Simulation summary

crystal; case; functional; remark; result
dissociation of adsorbed AlCl3 into AlCl2* and Cl* on Al-terminated θ-CuAl2(001); -; harmonic transition-state theory on r2SCAN+rVV10//rev-vdW-DF2; the same calculation in rev-vdW-DF2 missed its lab check on barriers; "200 °C forward rate constant, log10(k/s⁻¹) 9.4; 300 °C forward rate constant, log10(k/s⁻¹) 10.0; 400 °C forward rate constant, log10(k/s⁻¹) 10.5; log10 of the reverse rate constant in s⁻¹ at 300 °C, per site at unit coverages 10.2; log10 of the reaction probability per gas-surface collision at 300 °C 0.0"
Er-doped monoclinic Hf0.5Zr0.5O2 (P21/c) with Er on 6.25% of cation sites and charge-compensating vacancies on 1.56% of O sites; clamped to the polar phase's (001) plane at -2% biaxial strain, in its own lowest orientation, one quasi-random Hf15Zr15Er2O63 cell; r2SCAN meta-GGA; not checked against measurements; "mean static relative permittivity at constant strain 17.6; static relative permittivity perpendicular to the film plane, strain held fixed, long axis along the normal and twofold axis lying in the plane 15.4; average ion-clamped dielectric constant ε∞ 4.65; smallest principal value of εr^S (static) 15.1; intermediate principal static κ at fixed strain 18.5; largest principal static dielectric constant at fixed strain 19.1"
AlH2(EtCp) adsorbed on Al/Ir-terminated IrAl(110); -; rev-vdW-DF2; "a bond is so stretched that an adsorbate may be little more than its pieces; a pose with a barely broken bond is lower; some starts fell apart, so it may be short-lived"; length of the Al–H bond in the adsorbed state 1.59 angstrom
bare Ge(100), with buckled dimers (p(2×2)); C atom (bonded to 2 C and N) of intact adsorbed aniline, coverage 0.78 per nm²; PBEsol ΔSCF on r2SCAN+rVV10 geometries; "not checked against measurements; less sure, as electrons probably drifted into a level that the hole pulls down"; C 1s XPS chemical shift with respect to aniline in the gas phase (C bonded to N and 2 C) -0.30 eV